Computed values

SCAN gives TaNbSe8 (P422) (+2.4% biaxial strain in the (001) plane, other dimensions held) a density of states within about 0.2 eV of the Fermi level of 0.259 states/eV per atom.
In experiments on LaMnSi2 (Cmcm), the ordered moment is 2.07 μB (TbFeSi2 type, for Mn, neutron diffraction). AM05 predicts that orthorhombic LaMnSi$_{2}$ (Cmcm) has a density of states within about 0.2 eV of the Fermi level of 0.475 states/eV per atom, a spin polarisation near the Fermi level of -23.51 % and a largest spin moment on one atom of 1.879 μB.